Simulation summary

When AlF adsorbed on Ir(111) is calculated with detailed balance with unit sticking on RPBE//rev-vdW-DF2 (remark: the same calculation in rev-vdW-DF2 missed its lab check on binding energies), the log10 of the desorption rate constant in s⁻¹ at 200 °C is -15.4, the log10 of the desorption rate constant in s⁻¹ at 300 °C is -10.0 and the log10 of the desorption rate constant in s⁻¹ at 400 °C is -6.2. We ran detailed balance with unit sticking on RPBE//rev-vdW-DF2 on adsorbed N2H4 on Rh(111) (remark: the same calculation in rev-vdW-DF2 missed its lab check on binding energies) and found that its log10 of the desorption rate constant in s⁻¹ at 200 °C is 11.4, its log10 of the desorption rate constant in s⁻¹ at 300 °C is 12.3 and its log10 of the desorption rate constant in s⁻¹ at 400 °C is 12.9. We ran detailed balance with unit sticking on optB88-vdW//rev-vdW-DF2 on adsorbed BF3 on Mo(110) (remark: the same calculation in rev-vdW-DF2 missed its lab check on binding energies) and found that its log10 of the desorption rate constant in s⁻¹ at 200 °C is 9.5, its log10 of the desorption rate constant in s⁻¹ at 300 °C is 10.7 and its log10 of the desorption rate constant in s⁻¹ at 400 °C is 11.4. We ran detailed balance with unit sticking on r2SCAN+rVV10//rev-vdW-DF2 on AlI3 on Al/Co-terminated CoAl(110) (remark: the same calculation in rev-vdW-DF2 missed its lab check on binding energies; an adsorbate has partly split; the slab's lower magnetic state isn't used) and found that its log10 of the desorption rate constant in s⁻¹ at 200 °C is -23.2, its log10 of the desorption rate constant in s⁻¹ at 300 °C is -16.2 and its log10 of the desorption rate constant in s⁻¹ at 400 °C is -11.2.